Calculated properties

## Na3CmF8 in I4/mmm
DFT-r2SCAN results
ε″ (interband, 0.5 eV): 0.55
ε″ (interband, 0.75 eV): 2.8
ε″ (interband, 1 eV): 2.7
ε″ (interband, 1.25 eV): 1.3
ε″ (interband, 1.5 eV): 0.79
ε″ (interband, 2 eV): 0.82

## ordered MnNi2Ga0.5Al0.5 in P4/mmm
DFT-r2SCAN results
ε″ (interband, 0.5 eV): 11
ε″ (interband, 0.75 eV): 8.7
ε″ (interband, 1 eV): 8.4
ε″ (interband, 1.25 eV): 7.5
ε″ (interband, 1.5 eV): 9.1
ε″ (interband, 2 eV): 13

## Hf2RuIn in P4/mmm
DFT-r2SCAN results
ε″ (interband, 3 eV): 17
ε″ (interband, 5 eV): 18

## CaMg2Ge2 in P4/nmm
DFT-r2SCAN results
ε″ (interband, 3 eV): 22
ε″ (interband, 5 eV): 6.3